Calculated properties

| Formula | System | Method | Remark | Total spin-up minus spin-down population of the As atoms [electrons] | Total spin-up minus spin-down population of the Ga atoms [electrons] | Total spin-up minus spin-down population of the O atoms [electrons] | Total spin-up minus spin-down population of the Te atoms [electrons] |
|---|---|---|---|---|---|---|---|
| zinc blende gallium monoarsenide | (O_As + Te_As) complex, charge state +1, total spin 1/2, approximate point group C1 | r2SCAN on HSE06 geometries | this charge is never the stable one | 0.31 | 0.59 | 0.09 | 0.01 |